{"formula": "Fe2Ni3Cu", "sg": "P4/mmm, No. 123", "case": "(110) face, 3.5 Å thick film", "xc": "PBEsol+SOC", "calculated bandgap [eV]": 0.00}
{"formula": "AuIn2SnBi", "sg": "P3m1, No. 156", "case": "(11-20) face, 6.8 Å thick film", "xc": "DFT (LDA)", "calculated bandgap [eV]": 0.00}
{"formula": "HgCd3S2Se2", "sg": "Cm, No. 8", "xc": "M06-HF", "calculated bandgap [eV]": 5.78}
{"formula": "Ca2Cu3O5", "sg": "Cmmm, No. 65", "case": "(100) face, 5.8 Å thick film", "xc": "DFT-HSE06", "calculated bandgap [eV]": 0.00}